First-principles data

Co1 Na5 O2 Se1 (space group P4/mmm, No. 123) was studied in HSE06 hybrid DFT, where its net spin moment equals 0.22 μB per atom. C2 Co4 Rh1 Ru1 Sc2 (space group I4/mmm, No. 139) was studied in DFT (PBEsol), where its net spin moment equals 0.07 μB per atom. O15 Sr1 V10 (space group Cmce, No. 64) (uniaxial strain ε = +1% along [010]) was studied in r2SCAN meta-GGA (remark: doubtful), where its net spin moment equals 0.20 μB per atom. double perovskite Ca2CoWO6 (AFM, alternating (001) planes) was studied in SOGGA, where its net spin moment equals 0.00 μB per atom. Within PBEsol+SOC, Ge1 Mn1 Zr1 (space group I4/mmm, No. 139) (uniaxial strain ε = +2.25% along [001]) is found to have a net spin moment of 0.61 μB per atom. Within HISS, Cr3 Pt13 (space group Amm2, No. 38) (remark: not the ground state) is found to have a net spin moment of 0.79 μB per atom. Within HSE06 hybrid DFT, H1 O2 Pb1 V1 (space group P4/mmm, No. 123) is found to have a net spin moment of 0.00 μB per atom. C6H8Cl6Cu2N4 (space group P-1, No. 2) (-0.8% (001) biaxial strain) was studied in DFT-LDA (remark: not the ground state), where its net spin moment equals 0.01 μB per atom. PuAl2 (space group P6/mmm) was studied in rev-vdW-DF2 (remark: not the ground state), where its net spin moment equals 1.69 μB per atom. Within r2SCAN meta-GGA, MnInGe (space group I4mm) is found to have a net spin moment of 1.08 μB per atom. Co1 Cu1 Na1 Se1 Te1 (space group P3m1, No. 156) (in the unit cell of NaCuMnTeSe) was studied in SOGGA, where its net spin moment equals 0.47 μB per atom. Au1 Co3 In1 Ni1 (space group P-6m2, No. 187) was studied in DFT (PBEsol), where its net spin moment equals 0.83 μB per atom. Within BEEF-vdW, Mn2 Mo3 Ni3 Pt2 (space group P4/mmm, No. 123) (biaxially strained by +2% in the (110) plane, cell otherwise fixed) is found to have a net spin moment of 0.80 μB per atom. Co1 Cu2 Sc1 (space group P4/mmm, No. 123) (in the unit cell of ScIr2Co) was studied in HSE06 hybrid DFT, where its net spin moment equals 0.28 μB per atom. Within r2SCAN-L, Ag1 Co2 Ru4 (space group Imm2, No. 44) is found to have a net spin moment of 0.38 μB per atom. Within PBEsol+SOC, B2 C1 U1 (space group R-3m, No. 166) (remark: doubtful) is found to have a net spin moment of 0.29 μB per atom. Within PBE+U, Ba5Cr2V3O14 (space group P1) is found to have a net spin moment of 0.21 μB per atom. Within DFT (PBEsol), double perovskite Ba2MnWO6 (remark: not the ground state) is found to have a net spin moment of 0.49 μB per atom. Cu2 Nb1 (space group Fd-3m, No. 227) was studied in r2SCAN-L (remark: doubtful: the cell isn't fully relaxed), where its net spin moment equals 0.41 μB per atom. F6 Rb2 Ru1 Tl1 (space group Fm-3m, No. 225) was studied in DFT (PBEsol), where its net spin moment equals 0.10 μB per atom. Within rVV10, C4H12CuN2O4 (space group P21/c, No. 14) is found to have a net spin moment of 0.04 μB per atom. Within rev-vdW-DF2, Pt1 Se6 V1 Zr1 (space group P3m1, No. 156) is found to have a net spin moment of 0.13 μB per atom. Within DFT (PBEsol), Fe3 Ni4 W1 (space group I4/mmm, No. 139) (under 8 GPa pressure) is found to have a net spin moment of 0.83 μB per atom. Al4 Mn1 Ni2 (space group R-3m, No. 166) was studied in DFT (PBEsol), where its net spin moment equals 0.26 μB per atom.